First-principles data

| Crystal | Space group | Case | Method | Remark | E_f [eV per atom] |
|---|---|---|---|---|---|
| Ca2Pb2TeS3 | I4/mmm | - | MS0 | - | -1.25 |
| Bi6Se4S2Te3 | #2 | - | PET-OMat-S+D3(BJ) (machine-learned potential) | - | -0.32 |
| Te2As2S | #2 | two-dimensional structure, 1L | HSE06+D3(BJ) | doubtful: it includes the strain energy of another functional's geometry | 0.11 |
| LiSbF6 | R-3 | - | PET-MAD-S 1.6+D3(BJ) (machine-learned potential) | - | -2.76 |